Computed values

According to PBEsol, monoclinic Ta2NbCo2Mo4 (space group C2/m) has a mean bond length at the Co site for 14-fold coordination of 2.840 Å.
At the r²SCAN level, orthorhombic Mg3TiCo3Rh (space group I212121) shows a mean bond length at the Co site for 14-fold coordination of 2.764 Å.